Calculated properties

Crystal  Space group  Case  Theory  Remark  Minimum P-C bond distance at the defect site [angstrom]
4H-SiC  P63mc  As on Si's site next to P on Si's site, 4H polytype, charge 0, Cs symmetry  RPBE at r2SCAN's lattice  the structure may be metastable in r2SCAN  1.792